DFT results

| Compound | Symmetry | Case | Theory | Result |
|---|---|---|---|---|
| InGaAlN3 | Cm | -1.5% biaxial strain in the (001) plane | DFT (PBEsol) | unit-cell parameter a 11.88 Å; lattice constant b 3.211 Å; unit cell dimension c 7.856 Å; mass density 5.803 g cm⁻³; average nearest-neighbour interatomic distance 1.939 Å; shortest Ga–neighbor distance in the first coordination shell 1.894 Å |
| trigonal In4AlBN6 | P3m1 | under 16 GPa pressure | DFT (PBEsol) | unit-cell parameter a 3.235 Å; unit cell dimension c 15.89 Å; mass density 6.702 g cm⁻³; average nearest-neighbour interatomic distance 1.902 Å; shortest In–neighbor distance in the first coordination shell 2.055 Å; first-shell In bond distance (max.) 2.102 Å |